Calculated properties

A (103̄)-oriented surface of Ca₄Nb₂O₉ (P2₁/c) (top layer O, then CaNb₂O₄, from the bulk band edges) was studied in HSE, where its IP equals 6.85 eV.

Within HSE, the (010) surface of Ag3PSe4 (Pmn21) (ending in 2 Se over 2 Ag, from the bulk band edges) is found to have an IP of 5.76 eV.